Calculated properties

CsNpSe2 [P63/mmc] by r²SCAN+rVV10 → net magnetic moment 1.00 μB/atom
Sc2FeRh5B2 [P4/mbm] by r2SCAN meta-GGA → net magnetic moment 0.47 μB/atom; vs measured: saturation moment per atom 0.33 μB (ordered Ti3Co5B2 type, maximum measured value)
tetragonal YRu2Ga2 [I4/mmm] by r2SCAN meta-GGA → net magnetic moment 0.17 μB/atom
monoclinic KCu(HSeO3)2Cl [P2/c] by r²SCAN+U → net magnetic moment 0.00 μB/atom